an O vacancy near the interface of amorphous SiO2 on amorphous InGaZnO4 (model 2), 5.4 Å into the amorphous SiO2 from interface 1, total charge 0, reaction: Si-Si + a free H atom → Si• + H-Si, or a bridge of H
functional: r2SCAN
remark: one path at one site in one model; the start was held apart, and is no minimum; not checked against measurements
reaction energy: -1.10 eV

gas-phase DEA reaction GeFI + e⁻ → GeF + I⁻
functional: ωB97M-V//ωB97X-D3(BJ)
remark: not checked against measurements
thermochemical threshold Eth(0 K): -0.16 eV

tetragonal Al3Hf (space group I4/mmm), vacancy on the Al sublattice, TiAl3 prototype, Pearson symbol tI8
functional: PBEsol
remark: the same calculation in r2SCAN missed its lab check on diffusion in compounds
basal-plane migration energy: 1.06 eV
basal-plane diffusion activation energy Q, E_f + Em, stoichiometric composition at 300 °C: 3.31 eV
Em along c: 1.16 eV
c-axis diffusion activation energy Q, E_f + Em, stoichiometric composition at 300 °C: 3.40 eV

pristine TiN(100), reaction phenol → C6H5O* + H* (by C-H scission, with the H going to the surface's N), 1.16 nm² supercell
functional: r2SCAN+rVV10
remark: not checked against measurements
reaction energy to the adsorbed products, relative to the separated reactants: -0.02 eV

exchange reaction WCl5(g) + Si2H6(g) → WHCl4(g) + SiH3SiH2Cl(g)
functional: transition-state theory with Eckart tunneling on PBE0-D3(BJ)//ωB97X-D3(BJ)
remark: not checked against measurements; strong spin-orbit coupling is left out
log₁₀ of the rate coefficient in cm³ molecule⁻¹ s⁻¹ at 100 °C in the high-pressure limit: -21.3
log₁₀ of the rate coefficient in cm³ molecule⁻¹ s⁻¹ at 200 °C in the high-pressure limit: -19.8
log₁₀ of the rate coefficient in cm³ molecule⁻¹ s⁻¹ at 300 °C in the high-pressure limit: -18.9
log₁₀ of the rate coefficient in cm³ molecule⁻¹ s⁻¹ at 400 °C in the high-pressure limit: -18.2

tetragonal barium titanium oxide (space group P4mm), substitutional Co impurity at the Ti site
functional: HSE06
remark: the perfect host is probably unstable at 0 K; less sure for a partly filled d or f shell; the host's gap is unsure; this method missed its lab check
(3+/−) thermodynamic transition level above the valence band edge: 0.50 eV
(3+/−) thermodynamic transition level below the conduction band edge: 2.86 eV
(−/2−) thermodynamic transition level above the valence band edge: 1.25 eV
(−/2−) thermodynamic transition level below the conduction band edge: 2.12 eV

pristine m-HfO2(001), ordered monolayer of the carboxylic acid C3H6O2 (R-COOH → RCOO* + H*, R = ethyl, H* on a surface anion), surface density 2.53 molecules per nm², 2 in each cell
functional: optB88-vdW on rev-vdW-DF2 geometries
remark: not checked against measurements; includes a rearrangement of the surface
ΔE_rxn per molecule (vs uncoated surface + gas, negative if favourable): -2.93 eV

clean amorphous InGaZnO4, N atom (bonded to 2 C and Sn, and to In of the surface) of intact adsorbed Sn(NMe2)4, adsorbate coverage of 0.86 per nm²
functional: r2SCAN ΔSCF on r2SCAN+rVV10 geometries
remark: its lab check passed, but had no case like this; one small patch, and a learned potential made the glass
nitrogen 1s ionisation energy referred to the adsorbate-free surface's vacuum level after calibration against a single measured line: 403.99 eV

e + Mn(OH)2 → OH + Mn(OH)+ + 2e (dissociative ionization, gas phase)
functional: ωB97M-V//ωB97X-D3(BJ)
remark: not checked against measurements
thermochemical threshold Eth(0 K): 11.75 eV

CH2CHCH* -> CHCHCH* + H* on IrSi(011) with Si termination, in the b < a < c setting
functional: RPBE//rev-vdW-DF2
activation energy (Ea) relative to the adsorbed reactant state: 0.72 eV

cubic carbon (C) (space group Fd-3m), C knock-on, primary knock-on atom with 4 bonds to C, given 27.1 eV of kinetic energy along [-0.04 -0.73 1], 35° from head-on with a bonded neighbor, aimed 0.4 Å wide of the C atom 2.5 Å ahead, one 184-atom simulation at 0 K
functional: r2SCAN molecular dynamics
kinetic energy of the primary knock-on atom at 24.36 fs: 0.56 eV
kinetic energy of the primary knock-on atom at 36.13 fs: 0.51 eV
kinetic energy of the primary knock-on atom at 55.35 fs: 0.95 eV
kinetic energy of the primary knock-on atom at 81.18 fs: 0.79 eV
kinetic energy of the primary knock-on atom at 122.09 fs: 0.08 eV
kinetic energy of the primary knock-on atom at 180.07 fs: 0.25 eV

the aqueous cleavage of the Si-O bond of SiF3-OSi(OH)3 (a cluster model of SiO2) by H3PO4 with H3O⁺, 3 further explicit waters, etchant at 1 mol/L, its parts already together, associative path
functional: LC-ωPBE-D3(BJ)/SMD//B3LYP-D4
remark: this method missed its lab check; the change with temperature is unreliable
log10 of the Eyring rate constant per bond (s⁻¹) at 80 °C and 1 M preassociated etchant: 3.7
log10 of the Eyring rate constant per bond (s⁻¹) at 160 °C and 1 M preassociated etchant: 3.3

an extra Bi atom in organosilicate glass (SiCOH) with CH2 as a quarter of its bridges, charge +3, Fermi level at mid-gap, mean over cells' lowest sites
functional: r2SCAN+rVV10 on r2SCAN geometries
remark: not checked against measurements; the glass is a bond-switching model
E_sol (ref. bulk Bi): 8.51 eV
dissolution energy with respect to a free Bi atom: 5.96 eV

Ru(0001) (clean) vs. a-SiO2 (4.1 OH nm⁻²), initial uptake of RuO4 after the inhibitor butylphosphonic acid (100 Pa; a full layer wherever it stays), at 10 Pa precursor
functional: transition-state theory on optB88-vdW//r2SCAN+rVV10 (no better than guessing on published processes)
remark: r2SCAN+rVV10 missed its lab check on sticking probabilities; first steps on ideal surfaces, not a film's selectivity; one patch of a glass that a learned potential made; the limits are for a further step that takes 1 s or no time; the slab has a lower form; this approach missed its lab check on selectivity; uptake on Ru(0001) may be too low
lower limit of log10 r_uptake(Ru(0001)) − log10 r_uptake(SiO2) at 150 °C: 1.7
upper limit of log10 of the uptake rate on Ru(0001) over that on SiO2 at 150 °C: 9.3

amorphous In-Ga-Zn oxide (In:Ga:Zn = 1:3:2), H atom (neighbours Ga at 1.58 Å (which has 3 O); nearest O at 2.44 and 2.53 Å) at an O vacancy holding two H (charge 0; as two H on metals; the missing O was bonded to 2 Ga and 1 Zn; nearest metals Ga at 1.7 Å, Zn at 2.0 Å, Ga at 2.0 Å, Ga at 3.1 Å and In at 3.4 Å)
functional: LAK on r2SCAN geometries
remark: such values missed their lab check, which had only other elements; a learned potential made the glass
²H C_Q: 0.074 MHz
quadrupolar asymmetry: 0.20

solid La(C8H17N2)3 (C8H17N2 has SMILES CC[N-]C(C)=NC(C)(C)C), hypothetical P21/c molecular crystal with 4 formula units in the primitive cell, packing taken from the Gd analog
functional: r2SCAN-D4//rev-vdW-DF2
remark: the same calculation in rev-vdW-DF2 missed its lab check on differences between like compounds
ΔE_sub (static, no vibrations): 138.8 kJ mol⁻¹
Δ_subH at 298 K (approximated by static Δ_subE − 2RT): 133.9 kJ mol⁻¹
dispersion component (D4) of the static energy of sublimation: 99.7 kJ mol⁻¹

MoOI(a) → MoO(a) + I(a) on the Mo(321) facet
functional: harmonic transition-state theory on optB88-vdW//rev-vdW-DF2
remark: the same calculation in rev-vdW-DF2 missed its lab check on barriers; an earlier saddle may be higher
log10(k1/s⁻¹), forward step, T = 200 °C: 11.0
log10(k1/s⁻¹), forward step, T = 300 °C: 11.2
log10(k1/s⁻¹), forward step, T = 400 °C: 11.3
log₁₀(k_−1/s⁻¹), reverse step, per site with θ = 1 for each reacting adsorbate, T = 300 °C: 11.0

gaseous Ge(OMe)2, name: dimethoxogermanium
functional: ωB97M-V without VV10//ωB97X-D3(BJ)
remark: not checked against measurements
mean static electronic polarisability: 9.82 Å³

diamond cubic silicon (space group Fd-3m), Ru at a substitutional site
functional: DD-RSH-CAM
remark: a further charge may be stable
stable dopant charge state q (the only one): 0.00 e

amorphous In-Ga-O with In:Ga = 3:1, O atom (bonded to 2 In and 2 Ga; to 1 In and 2 Ga without the defect; 2.66 Å from the defect) at an O vacancy holding two H (charge 0; as two H on metals; the missing O was bonded to 1 In and 2 Ga; nearest metals Ga at 1.9 Å, Ga at 2.0 Å, In at 2.3 Å, In at 3.2 Å and Ga at 3.2 Å)
functional: HSE06 on r2SCAN geometries
remark: such values missed their lab check; a learned potential made the glass
¹⁷O quadrupolar coupling constant C_Q: -2.38 MHz

the gas-phase dissociation CHFCl2 → CHFCl + Cl
functional: r2SCAN-D4//ωB97X-D3(BJ)
remark: not checked against measurements
bond dissociation energy (BDE) at 0 K: 3.28 eV

the reaction HCl* → Cl* + H* on Ir(111) precovered with 5.8 CO per nm², 1.03 nm² cell
functional: RPBE//rev-vdW-DF2
reverse Ea relative to isolated adsorbed products: 0.83 eV

SiI2N(CH3)2 bound to the Si-terminated (210) face of TiSi (unit cell with b < c < a)
functional: rev-vdW-DF2
remark: this method missed its lab check; some starts fell apart, so it may be short-lived
ΔE_form against gas-phase CH4, NH3, SiH4, HI and H2: -2.21 eV

gas-phase reaction GeH3(iBu) → GeH3 + iBu
functional: ωB97M-V//PBE0-D3(BJ)
bond dissociation enthalpy (BDE) at 298 K: 311.7 kJ mol⁻¹
ΔG (298 K, 1 bar): 261 kJ mol⁻¹
ΔG (500 K, 1 bar): 225 kJ mol⁻¹
ΔG (700 K, 1 bar): 189 kJ mol⁻¹